First-principles data

Compound; Symmetry; Functional; Remark; Mean phonon scattering rate at 300 K (0.5 THz) [ns⁻¹]; Mean phonon scattering rate at 300 K (1 THz) [ns⁻¹]; Mean phonon scattering rate at 300 K (1.5 THz) [ns⁻¹]; Mean phonon scattering rate at 300 K (2 THz) [ns⁻¹]; Mean phonon scattering rate at 300 K (3 THz) [ns⁻¹]
zinc-blende GaP; F-43m; r2SCAN + 3- and 4-phonon and isotope scattering; not checked against measurements; 0.75; 6.1; 3.7; 3.9; 28